Calculated properties

Q: What does r²SCAN give for In2Au3Li6Sb (space group I-4m2)?
A: The energy width of the hyperbolic regime is 0.00 eV, the C* (CIE L*C*h) is 27, the CIELAB lightness is 73, the CIELAB red–green component is 22, the CIELAB b* is 16 and the lowest plasma energy ħω_p over all polarisations is 4.97 eV.

Q: What does r²SCAN give for InHfRu2 (space group Fm-3m)?
A: The magnetic moment per atom is 0.00 μ_B/atom.

Q: What does r²SCAN+rVV10 give for α-GeTe (space group R3m)?
A: The maximum eigenvalue of the hole effective-mass tensor is 0.21 m_0, the vertical energy spacing from the valence band edge to the next band below is 1.61 eV, the smallest splitting between the lowest and next conduction bands near the conduction band minimum is 0.23 eV and the minimum splitting between the top two valence bands near the VBM is 1.48 eV.
Experiment gives it a hole mass of 0.3 m_e (2e+20 carriers per cm³, density-of-states).

Q: What does r²SCAN give for InNbTi2 (space group P4/mmm)?
A: The D_calc is 6.96 g/cm³, the energy of cohesion is 4.71 eV per atom and the DOS at the Fermi level is 1.009 per eV per atom.

Q: What does r²SCAN give for UCuLi3O5 (space group Cm)?
A: The heat of formation is -2.38 eV per atom.

Q: What does r²SCAN+rVV10 give for ZnSrAsF (space group P4/nmm)?
A: The lowest optical phonon frequency is 77 cm^-1, the maximum zone-center phonon frequency with LO-TO splitting is 379 cm^-1 and the total hyperbolic bandwidth is 190 cm^-1.

Q: What does r²SCAN give for Nb2BeO4 (space group Pm)?
A: The average volume per atom is 10.6 A^3/atom.

Q: What does r²SCAN+rVV10 give for lead iodide (space group Pnma)?
A: The D_calc is 6.68 g/cm³ and the energy of cohesion is 2.70 eV per atom.
Experimentally, PbI2 (P-3m1) has a density of 6.207 g/cm³ (specific gravity) and a cohesive energy of 140.5 kcal/mol, or 2.031 eV per atom (298 K).